First-principles data

crystal; system; theory; remark; result
O interstitial in 1:3:6 (In:Ga:Zn) amorphous In-Ga-Zn oxide; at a site where it rests at charge 0 as a peroxide ion, with O bonded to Ga at 1.93 Å, Ga at 1.95 Å, and O bonded to Zn at 1.97 Å, Zn at 2.05 Å; HISS; "a learned potential made the glass; not checked against measurements, and a related check on crystals missed; a single hole may be bound too weakly; one site in one model; includes a lasting rearrangement of the glass"; correlation energy U -0.03 eV
holes self-trapped as a peroxide in the +2 charge state in amorphous indium gallium oxide (In:Ga atomic ratio 1:1); on atoms within a few Å of an O site at the top of the valence band, originally bonded to In at 2.00 Å, In at 2.04 Å; HSE06 (relaxed in HSE06); "a learned potential made the glass; not checked against measurements, and a related check on crystals missed; one site in one model; includes a lasting rearrangement of the glass"; correlation energy U -0.52 eV
near-interface oxygen vacancy in a-Al2O3/a-SiO2; a-Al2O3 side, 2.1 Å from interface 2, site with 3 Al nearest neighbors; HISS; "one site in one model; the same calculation in HSE06 missed its lab check"; effective correlation energy U_eff at charge state -1 0.03 eV
O vacancy near the interface of the (001) face of monoclinic HfO2 on amorphous SiO2; a-SiO2 side, 3.5 Å from interface 2, site with 2 Si nearest neighbors; r²SCAN; "one site in one model; includes a wider rearrangement of the stack; the same calculation in HSE06 missed its lab check"; effective correlation energy U_eff at charge state +1 -1.53 eV
interstitial H near the interface of nitrided SiO2 on 4H-SiC(11-20); 3.8 Å from interface 2 in a-SiO2, bonded to 1 N for q = +1 and to 1 Si for q = -1; HISS; "one site in one model; its depth differs with its charge; the same calculation in HSE06 missed its lab check"; effective correlation energy U_eff at charge state 0 -2.48 eV
near-interface oxygen vacancy in a-ZrO2/a-Al2O3; a-ZrO2 side, 1.8 Å from interface 1, site with 4 Zr nearest neighbors; TASK; "one site in one model; a lower structure may be missing; the same calculation in HSE06 missed its lab check"; effective correlation energy U_eff at charge state +1 0.15 eV
O2 interstitial in amorphous InGaZnO4; site: beside a void, form at q = 0: triplet O2, metal bonds: none on the first O, Zn at 2.25 Å on the second O; r²SCAN; "a learned potential made the glass; not checked against measurements, and a related check on crystals missed; one site in one model"; correlation energy U 0.37 eV
H_i in the interfacial region of Si4O5N2 on Si(001); 0.4 Å deep in the Si from interface 2, bonds to 1 Si at charge +1 vs. 1 Si at charge -1; r²SCAN; "one site in one model; the same calculation in HSE06 missed its lab check"; effective correlation energy U_eff at charge state 0 0.30 eV
holes self-trapped as a peroxide in the +2 charge state in amorphous indium gallium oxide (In:Ga atomic ratio 1:2); on atoms within a few Å of an O site at the VBM, initially bonded to Ga (1.95 Å), In (2.14 Å) and In (2.23 Å); HISS; "a learned potential made the glass; not checked against measurements, and a related check on crystals missed; a single hole may be bound too weakly; one site in one model"; correlation energy U -0.56 eV
V_As centre in the near-interface region of Al2O3 on cation-terminated In0.5Ga0.5As(001); Al2O3 on the lower cation-terminated (001) side of In0.5Ga0.5As, interface 2, site 7.9 Å into the In0.5Ga0.5As with a coordination shell of 2 Ga and 2 In; HSE; "one site in one model; this method missed its lab check"; "effective correlation energy U_eff at charge state +2 -0.57 eV; effective correlation energy U_eff at charge state +1 1.36 eV; effective correlation energy U_eff at charge state 0 -0.11 eV"
O interstitial in 1:2:1 (In:Ga:Zn) amorphous In-Ga-Zn oxide; at a site where it rests at charge 0 as a peroxide ion, with O bonded to Zn at 2.08 Å, Ga at 2.17 Å, In at 2.22 Å, and O bonded to Ga at 2.12 Å, In at 2.18 Å; r²SCAN; "a learned potential made the glass; not checked against measurements, and a related check on crystals missed; a single hole may be bound too weakly; one site in one model; a lower form of another sort isn't counted; the holes would rather be in the valence band"; correlation energy U -0.68 eV
near-interfacial V_O center in the Al2O3 (amorphous)/β-Ga2O3(-201) stack; a-Al2O3 side, 4.4 Å from interface 2, site with 3 Al nearest neighbors; r²SCAN; "one site in one model; a nearby site is lower; a lower state of another sort isn't counted; a lower structure may be missing; the same calculation in HSE06 missed its lab check"; effective correlation energy U_eff at charge state +1 0.64 eV
nitrogen substituting for oxygen in amorphous gallium zinc oxide with Ga:Zn = 2:1; first coordination shell of the O site before defect formation: Ga 1.94 Å, Zn 1.97 Å, Zn 1.98 Å, Ga 2.13 Å; DD-PBE0; "a learned potential made the glass; not checked against measurements, and a related check on crystals missed; a single hole may be bound too weakly; one site in one model"; correlation energy U -0.30 eV
SiO2 on a Si(111) substrate; Si dangling bond (backed by three Si, a centre of the Pb family) near the interface, 0.9 Å deep in Si, measured from interface 2; r²SCAN; "one site in one model; the same calculation in HSE06 failed its lab check"; effective correlation energy U_eff at charge state 0 0.84 eV
H_i at the Si3N4/Al0.25Ga0.75N interface for both polarities of Al0.25Ga0.75N; depth 5.8 Å in Al0.25Ga0.75N from interface 2 (N-polar (000-1) Al0.25Ga0.75N/Si3N4), q = +1: bonded to 1 N, q = -1: bonded to 3 Al; r²SCAN; "one site in one model; the H stays a proton, with its electrons on the stack's own atoms; its depth differs with its charge; the same calculation in HSE06 missed its lab check"; effective correlation energy U_eff at charge state 0 -2.62 eV
nitrogen substituting for oxygen in amorphous indium gallium oxide with In:Ga = 1:5; Ga–O bond distances of 1.85, 1.90 and 1.91 Å at this oxygen site before the defect is introduced; HSE06 (relaxed in HSE06); "a learned potential made the glass; not checked against measurements, and a related check on crystals missed; one site in one model"; correlation energy U -0.54 eV
interstitial oxygen near the interface between amorphous Al2O3 and the underlying amorphous InGaZnO4; 3.9 Å into the amorphous InGaZnO4 from interface 1, bonded to 1 Ga + 2 O at charge +2, bonded to 1 Ga + 2 In at charge -2; HISS; "one site in one model; the same calculation in HSE06 missed its lab check"; effective correlation energy U_eff at charge state -1 0.26 eV
interstitial O in amorphous In-Ga-Zn oxide (In:Ga:Zn = 2:1:1); at a site where it rests at charge 0 as a peroxide ion, with O bonded to In at 2.25 Å, In at 2.30 Å, In at 2.63 Å, and O bonded to In at 2.18 Å, In at 2.29 Å, In at 2.30 Å; HSE; "a learned potential made the glass; not checked against measurements, and a related check on crystals missed; a single hole may be bound too weakly; one site in one model; includes a lasting rearrangement of the glass"; correlation energy U -1.16 eV
O interstitial in amorphous In2O3; site hosting a peroxo group at defect charge 0, one O bound to two In (2.16, 2.22 Å) and the other to three In (2.11, 2.33, 2.53 Å); HISS; "a learned potential made the glass; not checked against measurements, and a related check on crystals missed; a single hole may be bound too weakly; one site in one model"; correlation energy U -1.08 eV
interstitial oxygen near the interface between amorphous HfO2 and the underlying amorphous InGaZn4O7; in a-InGaZn4O7, 7.1 Å from interface 1, bonded to 1 In, 1 O and 1 Zn for q = 0, to 1 Ga, 1 In and 1 Zn for q = -2; HISS; "one site in one model; the defect moves or rebonds away from this site; not converged with the cell's size; the same calculation in HSE06 missed its lab check"; effective correlation energy U_eff at charge state -1 -0.80 eV
an interstitial O2 molecule in amorphous In-Ga-Zn oxide (In:Ga:Zn = 3:1:1); at a site beside a void where it rests at charge 0 as a triplet O2 molecule, with O bonded to no metal, and O bonded to no metal; DD-PBE0; "a learned potential made the glass; not checked against measurements, and a related check on crystals missed; one site in one model"; correlation energy U 0.06 eV
interstitial O in amorphous In-Zn oxide (In:Zn = 2:1); at a site where it rests at charge 0 as a peroxide ion, with O bonded to Zn at 1.96 Å, In at 2.20 Å, In at 2.56 Å, and O bonded to Zn at 2.03 Å, In at 2.23 Å; HSE06 (relaxed in HSE06); "a learned potential made the glass; not checked against measurements, and a related check on crystals missed; one site in one model; the glass itself moved as HSE06 relaxed it"; correlation energy U -0.40 eV
nitrogen substituting for oxygen in amorphous gallium zinc oxide with Ga:Zn = 1:1; site: O, original bonds: O–Ga 1.83 Å, O–Ga 1.88 Å, O–Zn 1.99 Å; HISS; "a learned potential made the glass; not checked against measurements, and a related check on crystals missed; a single hole may be bound too weakly; one site in one model"; correlation energy U 0.68 eV
interstitial O2 molecule in a-InGaZnO of composition In:Ga:Zn = 3:2:1; cavity-adjacent site, triplet η¹-O2 on In when q = 0, r(In–O) = 2.63 Å, terminal O not metal-coordinated; HSE; "a learned potential made the glass; not checked against measurements, and a related check on crystals missed; one site in one model"; correlation energy U 0.87 eV
interstitial hydrogen near the interface between amorphous HfO2 and the underlying amorphous In3GaZn2O8; distance to interface 1 = 3.0 Å, in a-In3GaZn2O8, CN(O) = 1 at q = +1, CN(Ga) = 1 and CN(In) = 1 at q = -1; r²SCAN; "one site in one model; the same calculation in HSE06 missed its lab check"; effective correlation energy U_eff at charge state 0 -3.50 eV
amorphous indium zinc oxide (In:Zn = 1:2 in atomic ratio) with interstitial oxygen; at a site where it rests at charge 0 as a peroxide ion, with O bonded to Zn at 1.97 Å, Zn at 2.08 Å, and O bonded to In at 2.13 Å, In at 2.23 Å, Zn at 2.42 Å; DD-PBE0; "a learned potential made the glass; not checked against measurements, and a related check on crystals missed; a single hole may be bound too weakly; one site in one model"; correlation energy U -0.39 eV
O interstitial in 2:3:1 (In:Ga:Zn) amorphous In-Ga-Zn oxide; at a site where it rests at charge 0 as a peroxide ion, with O bonded to Ga at 2.11 Å, In at 2.20 Å, In at 2.54 Å, and O bonded to Ga at 2.16 Å, In at 2.17 Å, In at 2.48 Å; HISS; "a learned potential made the glass; not checked against measurements, and a related check on crystals missed; a single hole may be bound too weakly; one site in one model; includes a lasting rearrangement of the glass; a lower form of another sort isn't counted"; correlation energy U -0.79 eV
O interstitial in 5:1:3 (In:Ga:Zn) amorphous In-Ga-Zn oxide; site hosting a peroxo group at net defect charge 0, with Ga–O (1.87 Å) and In–O (2.20 Å) bonds to one atom and two Zn–O bonds (1.98, 2.07 Å) to the other; DD-PBE0; "a learned potential made the glass; not checked against measurements, and a related check on crystals missed; a single hole may be bound too weakly; one site in one model"; correlation energy U -0.57 eV
N on O's site in amorphous In-Ga oxide (In:Ga = 3:1); at an O site originally bonded to In at 2.06 Å, In at 2.07 Å, In at 2.10 Å; r²SCAN; "a learned potential made the glass; not checked against measurements, and a related check on crystals missed; a single hole may be bound too weakly; one site in one model; in a larger cell the conduction band may take its electrons"; correlation energy U 0.82 eV
•Si≡Si_3 centre near the interface of Si(001)/SiO2/HfO2; 0.7 Å deep in Si, interface 4, bottom Si(001)/SiO2 interface; HSE; "one site in one model; this method failed its lab check"; effective correlation energy U_eff at charge state 0 0.86 eV
amorphous gallium zinc oxide (Ga:Zn = 1:2 in atomic ratio) with interstitial oxygen; site forming a peroxide O–O dimer in charge state 0, first O bound to Zn (1.92 Å) and Zn (2.08 Å), second to Ga (1.88 Å) and Zn (2.03 Å); r²SCAN; "a learned potential made the glass; not checked against measurements, and a related check on crystals missed; a single hole may be bound too weakly; one site in one model; includes a lasting rearrangement of the glass"; correlation energy U 0.16 eV
nitrogen incorporated in place of oxygen in the amorphous Ga2O3 network; site average; r²SCAN; "a learned potential made the glass; not checked against measurements, and a related check on crystals missed; a single hole may be bound too weakly"; correlation energy U 0.32 eV